DFT results

Compound	Symmetry	Method	Result
CoRhTeO6	P-31c	r2SCAN+U	cell volume per atom 11.0 Å³ per atom
Rb2TeSe4	C2/m	r2SCAN+rVV10	average volume of rubidium atoms by Bader partitioning 27.5 Å^3; average volume of tellurium atoms by Bader partitioning 34.5 Å^3; average volume of selenium atoms by Bader partitioning 33.4 Å^3
HgIn2NpI6	R3	r2SCAN+U	average volume of mercury atoms by Bader partitioning 47.4 Å^3; average volume of indium atoms by Bader partitioning 32.7 Å^3; average volume of neptunium atoms by Bader partitioning 21.4 Å^3; average volume of iodine atoms by Bader partitioning 52.7 Å^3
Y2PdAl3	P6_3/mmc	r2SCAN	absorption cross section per unit volume of a small sphere in water from 400 to 700 nm 19 μm²/μm³; absorption cross section per unit volume of a small sphere in water from 700 to 1350 nm 6.8 μm²/μm³
Pu2SbTe	P4/mmm	r2SCAN+rVV10	absorption cross section per unit volume of a small sphere in water from 400 to 700 nm 14 μm²/μm³; absorption cross section per unit volume of a small sphere in water from 700 to 1350 nm 7.2 μm²/μm³
C12H18O7	P-1	r2SCAN+rVV10	NN C–H separation 1.09 Å; NN C–O separation 1.19 Å; first-neighbor distance r(C–C) 1.52 Å
C24H24N2O12	P-1	HSE06	calculated band gap Eg 2.15 eV
Au8In3Ga2	C2/m	r2SCAN	electron occupation of the 4s subshell per gallium atom 1.4; occupied Ga 4s band center relative to the Fermi level -6.65 eV; electron occupation of the 4p subshell per gallium atom 2.3; occupied Ga 4p band center relative to the Fermi level -4.01 eV
HgTlPbAs	P3m1	r2SCAN+rVV10	cell volume per atom 31.9 Å³ per atom
MgSc2SnO6	R3	r2SCAN shifted to the HSE06 gap	E_onset (direct absorption, α = 1/μm) 5.59 eV; calculated blueshift of the absorption onset from the bandgap 0.02 eV; E_onset (direct absorption, α = 10/μm) 6.13 eV; 589 nm absorption coefficient due to k-conserving transitions 0.00 per μm; limiting efficiency of a 0.5-micrometre-thick solar cell based on the direct absorption spectrum 0.0 %
C2H5N3NaO4PS	P-1	HSE06	calculated smallest direct gap 4.96 eV; calculated band gap with SOC 4.93 eV
Ba2CuCl6	P2_1/c	r2SCAN+rVV10 shifted to the HSE06 gap	refractive index at 589 nm for light polarized along b 1.78; index of refraction at 6° to the a-axis for a wavelength of 589 nm 1.82; refractive index (589 nm, nearly ⊥ ab plane) 1.87
Bi2CdGeO6	Pbcn	r2SCAN	crystal density 7.74 g cm⁻³
Na2UPu2S6	C2/m	HSE06	calculated band gap Eg 2.24 eV
Ti5Si4	Pnma	r2SCAN	first-neighbor distance r(Si–Si) 2.36 Å; NN Ti–Si separation 2.48 Å
SrZnSbBr	R-3m	r2SCAN+rVV10	electron occupation of the 3d subshell per zinc atom 10; DOS-weighted average of E − E_VBM over occupied Zn 3d states -7.36 eV; electron occupation of the 5s subshell per antimony atom 1.8; DOS-weighted average of E − E_VBM over occupied Sb 5s states -9.33 eV; electron occupation of the 5p subshell per antimony atom 4.8; DOS-weighted average of E − E_VBM over occupied Sb 5p states -2.35 eV
K4TlCl5	I4/m	r2SCAN+rVV10	NN K–Cl separation 3.10 Å; NN Tl–Cl separation 3.13 Å
Li2YNpO6	R-3	HSE06	calculated band gap Eg 3.15 eV
SrZnF5	C2/c	r2SCAN shifted to the HSE06 gap	refractive index for 589 nm light polarised parallel to the c-axis 0.51; n(589 nm) for E ⊥ bc 2.80; refractive index at 589 nm for light polarized along b 3.14
Mo3Al4Ge2	C2	r2SCAN	electric field gradient Vzz at Ge -6.33 ×10²¹ V/m²; asymmetry parameter η of the Ge EFG tensor 0.18; absolute value of the nuclear quadrupole coupling constant of germanium 30.0 MHz; highest pure quadrupole resonance frequency of germanium 4.99 MHz
Ba8Ag2Ga	Cm	r2SCAN	gallium site moment -0.12 μB
Tl2CuMnCl6	I4/m	r2SCAN+U	stiffness coefficient c16 2.2 GPa
NaYb(CO3)2	Pmc2_1	r2SCAN	electron occupation of the 2p subshell per oxygen atom 4.7; DOS-weighted average of E − E_VBM over occupied O 2p states -3.29 eV
MgMnSn4	I4/mcm	r2SCAN	magnetic moment 0.00 μB/atom